Calculated properties

compound & symmetry & method & result \\
\hline
(111) monoclinic bismuth dioxide surface & C2/c, monoclinic & r2SCAN & surface energy γ 0.90 J m⁻² \\
tetragonal ZrTi$_2$N$_4$ & P4$_1$22, tetragonal & r2SCAN & volume 11.8 Å3/atom \\
Mg4Ti3VN8 & R-3m & r2SCAN & volume 9.7 Å3/atom \\
Tl2Fe2Cl7 & Imma & r²SCAN+U+rVV10 & mass density 4.50 g/cm³; energy above the lowest-energy combination of other phases 45 meV/atom \\